1. ordered Zr0.5Ti0.5Co (Fm-3m, No. 225), under biaxial strain of -2.4% in the (111) plane: r2SCAN electronic density of states near the Fermi level (within about 0.2 eV) 0.597 states/eV per atom, mean carrier speed at the Fermi energy 3.375 10⁵ m/s, near-EF spin polarization 56.32 %, maximum local spin moment 1.392 μ_B, strain energy per atom 13.29 meV per atom, average in-plane stress (σxx + σyy)/2 (tensile > 0) -5.760 GPa
2. CrCo7 (P4/mmm), -3% biaxial strain in the (001) plane: TASK electronic density of states near the Fermi level (within about 0.2 eV) 0.998 states/eV per atom, near-EF spin polarization -16.46 %, maximum local spin moment 2.460 μ_B
3. CoMnYGe2 (I-4m2, No. 119): r2SCAN electronic density of states near the Fermi level (within about 0.2 eV) 0.558 states/eV per atom, near-EF spin polarization 63.09 %, maximum local spin moment 3.118 μ_B
4. Ag2Mo5 (C2/m, No. 12): PBEsol electronic density of states near the Fermi level (within about 0.2 eV) 0.783 states/eV per atom
5. Ga2Ni2Sr (I4/mmm, No. 139), in the unit cell of SrNi2Si2: PBEsol electronic density of states near the Fermi level (within about 0.2 eV) 0.711 states/eV per atom
6. Fe2AsI (R3m): LDA (remark: doubtful: the run may have ended in a false, metastable or unconverged electronic or spin state) electronic density of states near the Fermi level (within about 0.2 eV) 1.043 states/eV per atom, mean carrier speed at the Fermi energy 1.997 10⁵ m/s, near-EF spin polarization 8.65 %, maximum local spin moment 2.391 μ_B
7. Sr2Pt3AuPb4 (P-4m2): SCAN electronic density of states near the Fermi level (within about 0.2 eV) 0.447 states/eV per atom
8. WGe2 (P6_222, No. 180): r2SCAN electronic density of states near the Fermi level (within about 0.2 eV) 0.244 states/eV per atom, isotropic shear modulus μ (Hill approximation) 109.0 GPa, Young's modulus (Voigt–Reuss–Hill average) 274.2 GPa, C11 317.5 GPa, C12 83.28 GPa, C13 134.5 GPa
9. HgPbSi2P4 (I-4, No. 82): SOGGA11 electronic density of states near the Fermi level (within about 0.2 eV) 0.182 states/eV per atom
10. Cr8Ta (I4/mmm, No. 139), strained +2.25% in shear between [100] and [001]: v2-sregTM electronic density of states near the Fermi level (within about 0.2 eV) 0.594 states/eV per atom
11. Ti3GeO (Cmcm), on the lattice of Zr3GeO: r2SCAN electronic density of states near the Fermi level (within about 0.2 eV) 0.691 states/eV per atom
12. ZnNiCo2Sc4 (R-3m, No. 166), under uniaxial strain of +4.5% in the [1-100] direction: r2SCAN electronic density of states near the Fermi level (within about 0.2 eV) 0.675 states/eV per atom, strain energy per atom 11.95 meV per atom, uniaxial stress (tension positive) 5.283 GPa
13. ZrAl3-type InPd3, (001) plane strained biaxially by +1%, remaining dimensions unchanged: PBEsol (remark: doubtful: the average over energy may be far from the value at the Fermi level itself, and can even change the other way) electronic density of states near the Fermi level (within about 0.2 eV) 0.503 states/eV per atom
14. W3NP (I4/mcm, No. 140): LDA electronic density of states near the Fermi level (within about 0.2 eV) 0.438 states/eV per atom
15. Pd2CaSiP (I4mm, No. 107), under uniaxial strain of +1% in the [100] direction, other dimensions fixed: MS0 electronic density of states near the Fermi level (within about 0.2 eV) 0.418 states/eV per atom
16. AlHfGe (Cmcm, No. 63), (001) plane strained biaxially by +1.5%, remaining dimensions unchanged: vdW-DF-C09 electronic density of states near the Fermi level (within about 0.2 eV) 0.427 states/eV per atom
17. Cd3Sn2STe4 (C2/m, No. 12), in the unit cell of Sn2Ge3STe4: vdW-DF-C09 electronic density of states near the Fermi level (within about 0.2 eV) 0.197 states/eV per atom
18. Ti3VN4 (Cmmm): rMS-RPBEl electronic density of states near the Fermi level (within about 0.2 eV) 0.482 states/eV per atom
19. Sn4AuPd (P4/mmm, No. 123): MS-B86bl electronic density of states near the Fermi level (within about 0.2 eV) 0.389 states/eV per atom
20. V4GaGeC2 (P-6m2): TM electronic density of states near the Fermi level (within about 0.2 eV) 0.515 states/eV per atom
21. Pt3Re (P6_3/mmc, No. 194): PBEsol (remark: doubtful) electronic density of states near the Fermi level (within about 0.2 eV) 0.930 states/eV per atom
22. Hf3NbC2Si2 (P3m1), +3% uniaxial strain along [1-100]: r2SCAN electronic density of states near the Fermi level (within about 0.2 eV) 0.412 states/eV per atom, strain energy per atom 7.136 meV per atom, uniaxial stress (tension positive) 5.337 GPa
23. Mo3Cu (Pm-3n): WC electronic density of states near the Fermi level (within about 0.2 eV) 0.787 states/eV per atom
24. Hg4PbS3Se2 (I4mm, No. 107): PBEsol electronic density of states near the Fermi level (within about 0.2 eV) 0.357 states/eV per atom
25. Pb2SnHgTe4 (P2/m): r2SCAN electronic density of states near the Fermi level (within about 0.2 eV) 0.220 states/eV per atom
26. V5Se4 (I4/m, No. 87): r2SCAN electronic density of states near the Fermi level (within about 0.2 eV) 0.700 states/eV per atom
27. ordered Ta0.5Nb0.5Mo (Pmmm, No. 47), under biaxial strain of -3% in the (010) plane: PBEsol electronic density of states near the Fermi level (within about 0.2 eV) 0.625 states/eV per atom, mean carrier speed at the Fermi energy 7.278 10⁵ m/s, strain energy per atom 33.05 meV per atom, average in-plane stress (σxx + σyy)/2 (tensile > 0) -11.23 GPa
28. TaVGe (P-62m): PBEsol+SOC electronic density of states near the Fermi level (within about 0.2 eV) 0.752 states/eV per atom, maximum local spin moment 0.909 μ_B, largest magnitude of the atomic orbital moment μL 0.016 μ_B
29. Ca2HfNb3Ir4 (C222), at 6 GPa: HSEsol electronic density of states near the Fermi level (within about 0.2 eV) 0.260 states/eV per atom
30. Co2CrGe (P4/mmm, No. 123), (110) plane strained biaxially by +1.6%, remaining dimensions unchanged: r2SCAN electronic density of states near the Fermi level (within about 0.2 eV) 0.459 states/eV per atom, mean carrier speed at the Fermi energy 2.768 10⁵ m/s, near-EF spin polarization 63.54 %, maximum local spin moment 2.350 μ_B, strain energy per atom 8.282 meV per atom, average in-plane stress (σxx + σyy)/2 (tensile > 0) 7.007 GPa
31. Cr2VHfN2 (Amm2, No. 38): LDA electronic density of states near the Fermi level (within about 0.2 eV) 1.025 states/eV per atom, near-EF spin polarization 2.69 %, maximum local spin moment 0.243 μ_B
32. Hf3SSe3Te2 (Cm, No. 8), under uniaxial strain of -1.5% in the [010] direction: r2SCAN+rVV10 electronic density of states near the Fermi level (within about 0.2 eV) 0.066 states/eV per atom, strain energy per atom 2.205 meV per atom, uniaxial stress (tension positive) -1.580 GPa